Computed values

Ti2Ga3 (P4/m); DFT (r2SCAN); heat of formation -0.5 eV/atom
Cu3Zn (C2/m), neutral vacant Zn site, 32-atom cell; SOGGA11; DOS within ~0.4 eV of EF 0.286 states/eV per atom
NaIBr2 (P6_3/mmc), (11-20) slab, 6.9 Å film; DFT (r2SCAN); ionization energy 6.1 eV
Se2S (P21), neutral S-on-Se antisite (site 1 of 2), 48-atom cell, S-rich; r2SCAN+D4+SOC (remark: doubtful: it includes the strain energy of another functional's geometry); formation enthalpy -0.1 eV
Ni15Sn4Sb (P4/mmm); DFT (r2SCAN); a-axis lattice constant 3.688 Å; cell parameter along the c axis 18.43 Å
double perovskite Sc2MnNiO6, (010) slab, 8.0 Å film; DFT (r2SCAN) (remark: not the ground state); ionization energy 5.8 eV
Sc8BiSb5 (I-4), Pb substitutional on Sb (site 1 of 2), 1 in 10; TM (remark: doubtful: it includes the strain energy of another functional's geometry); energy of substitution 1.2 eV
ScRh4In3 (C2/m); DFT (r2SCAN); a-axis lattice constant 7.853 Å; b lattice parameter 4.533 Å; cell parameter along the c axis 7.822 Å; crystal density 10.14 g/cc; mean nearest-neighbor separation 2.752 Å; average distance between Rh and its 8 nearest neighbours 2.772 Å
L12 MnNi3 (Pm-3m), As substitutional on Ni, 1 in 24; DFT-PBEsol (remark: doubtful); energy of substitution -0.7 eV
NbPt12Al3 (P4/mmm), Si substitutional on Al (site 2 of 2), 1 in 6; DFT (r2SCAN); energy of substitution 1.4 eV
Ti3V2CrC6 (C2/m), Hf substituting for Ti (site 1 of 2), 1 in 6; DFT-PBEsol (remark: doubtful); energy of substitution 0.5 eV
Cs2HfBrI5 (I4mm), Cl substitutional on Br, 1 in 4; PET-OMat-S (machine-learned potential); energy of substitution -0.6 eV